First-principles data

CoAl2 (space group No. 225) / PBEsol / elastic stiffness coefficient c44: 48.56 GPa / ν (Hill average): 0.318 / v_L (polycrystal): 6.789 km/s / aggregate shear-wave velocity V_S: 3.511 km/s / Θ_D (elastic): 476.9 K